DFT results

| crystal | space group | case | functional | remark | result |
|---|---|---|---|---|---|
| silver aluminum telluride (AgAlTe2) | #164 | +3% biaxial strain in the (0001) plane, other dimensions held | PBEsol | without LO-TO splitting | highest optical phonon frequency at Γ 259 cm-1 |
| Al5P2As2Sb | #160 | - | MACE-MPA-0+D3(BJ) (machine-learned potential) | - | heat of formation -0.4 eV/atom |
| Ga3AlP3As | #8 | +3% biaxial strain in the (010) plane | GW (G₀W₀@PBE) | - | calculated E_g 1.7 eV |
| Zr6SiGeO16 | C2 | - | rigid-ion Morse (force field) | - | frequency of the lowest Γ-point optical mode (negative values denote imaginary frequencies) 93.55 cm-1 |